Simulation summary

## Sr2RhZn2 (C2/m, no. 12)
DFT (r2SCAN) results
hyperbolic spectral bandwidth Δ(ħω): 0.00 eV
average interband dielectric loss factor ε″ over the 800–2500 nm band: 33

## Sc2MgCu2 (P4/mbm, no. 127)
DFT (r2SCAN) results
hyperbolic spectral bandwidth Δ(ħω): 0.00 eV
average interband dielectric loss factor ε″ over the 800–2500 nm band: 36

## BiSn4Te3 (I4/mmm, no. 139)
r²SCAN+rVV10 results
hyperbolic spectral bandwidth Δ(ħω): 0.00 eV
average interband dielectric loss factor ε″ over the 800–2500 nm band: 62

## Sc5HfPd6 (Immm)
DFT (r2SCAN) results
hyperbolic spectral bandwidth Δ(ħω): 0.00 eV
average interband dielectric loss factor ε″ over the 800–2500 nm band: 11

## SrPd2Ge2 (P4/nmm)
DFT (r2SCAN) results
hyperbolic spectral bandwidth Δ(ħω): 0.00 eV
average interband dielectric loss factor ε″ over the 800–2500 nm band: 38

## Sr2PdCuIn4 (Amm2, no. 38)
DFT (r2SCAN) results
hyperbolic spectral bandwidth Δ(ħω): 0.00 eV
average interband dielectric loss factor ε″ over the 800–2500 nm band: 33

## LaYPd2In4 (Amm2, no. 38)
DFT (r2SCAN) results
hyperbolic spectral bandwidth Δ(ħω): 0.00 eV
average interband dielectric loss factor ε″ over the 800–2500 nm band: 32

## Ca4Au3Si (Pmm2, no. 25)
DFT (r2SCAN) results
hyperbolic spectral bandwidth Δ(ħω): 0.00 eV
average interband dielectric loss factor ε″ over the 800–2500 nm band: 29